With DFT-r2SCAN, we obtain for Mg on Ga's site with added H near the interface of Al2O3 on Al0.25Ga0.75N(0001) (in the Al<sub>0.25</sub>Ga<sub>0.75</sub>N, 3.5 Å away from interface 1 with Al<sub>2</sub>O<sub>3</sub>, gallium face (0001)) (remark: one site in one model; its depth differs with its charge; not checked against measurements) a detachment energy of hydrogen as a free atom, with the charge state staying at 0 of 3.77 eV, an E<sub>bind</sub>(H) (relative to the isolated atom, ε<sub>F</sub> at the VBM of Al<sub>0.25</sub>Ga<sub>0.75</sub>N, positive if exothermic) of 3.77 eV, an E<sub>bind</sub>(H) (isolated-atom reference, exothermic positive, E<sub>F</sub> at midgap of Al<sub>0.25</sub>Ga<sub>0.75</sub>N) of 2.44 eV and a binding energy with respect to free atomic hydrogen for a Fermi level at the Al<sub>0.25</sub>Ga<sub>0.75</sub>N conduction-band edge (positive means favourable) of 1.00 eV.